First-principles data

HSE06 on r2SCAN geometries run on low-density a-InGaZnO₄ model with ρ = 5.53 g·cm⁻³, Zn atom (bonded to 3 O and 1 H; to 4 O without the defect; 1.78 Å from the defect) at an O vacancy holding one H (charge +1; as H on metal; the missing O was bonded to 1 Ga and 3 Zn; nearest metals Ga at 1.9 Å, Zn at 2.1 Å, Zn at 2.7 Å, Zn at 3.3 Å and Zn at 3.4 Å) (remark: such values missed their lab check; a learned potential made the glass) finished: quadrupole coupling C_Q of ⁶⁷Zn = 29.0 MHz